Computed values

compound	space group	system	functional	remark	result
Zr3TeCl7	P3m1	-	r²SCAN+rVV10	-	exfoliation energy 9.6 meV/Å²; exfoliation energy per atom 40 meV/atom; exfoliation energy relative to a lower-energy bulk stacking 9.9 meV/Å²
Ge(SeO3)2	Pa-3	S on O's site, in the growth that favours it most	r²SCAN with HSE06 band edges	further charges may be stable	E_f(q = +3, EF = E_VBM) -0.35 eV; E_f(q = +2, EF = E_VBM) 0.67 eV; E_f(q = +1, EF = E_VBM) 1.96 eV; E_f(q = 0, EF = E_VBM) 3.29 eV; E_f(q = -1, EF = E_VBM) 7.95 eV; E_f(q = -2, EF = E_VBM) 12.78 eV
Ca2BiO6As(0 1 0) slab	Cmc21	2 O termination above OAs, from the bulk band edges	DFT (r2SCAN)	-	ionisation energy 7.1 eV
AlxGa1−xN (x = 0.5)	P63mc	configurationally random alloy	hybrid DFT (HSE06)	-	calculated band gap including spin-orbit coupling 4.29 eV; calculated bowing parameter b of the energy gap 0.42 eV